Formula; System; Theory; Remark; Infrared intensity I_⊥ (per cell, field perpendicular to the surface plane) [km/mol]
p(2×2) asymmetric-dimer phase of bare Si(100); "band of the Si-Si stretch of Si bonded to three C and Si (mixed with the motion of the slab's own bonds; one mode per cell) at the reacting site after the step SiMe3Cl → SiMe3* + Cl*, cell area 1.2 nm²"; DFT (PBEsol); "not checked against measurements; the product may have lower forms"; 0.3